First-principles data

compound, symmetry, system, method, result, expt.
2H-TaS2, -, -, PBE+D3(BJ), a 3.301 angstrom; cell length c 11.71 angstrom; volumetric mass density 7.365 g/cm3; mean nearest-neighbor separation 2.468 angstrom; average interlayer spacing 5.855 angstrom, "a = 3.314 Å (hexagonal), density 6.86 g/cm³ (hexagonal)"
ZrGa3, I4/mmm, "Al substituting for Ga (site 2 of 2), 16.7% Al", r2SCAN, a 3.901 angstrom; cell length c 9.009 angstrom; average of the 12 shortest interatomic distances from the doping site 2.903 angstrom; relative change in volume per atom -0.271 %, -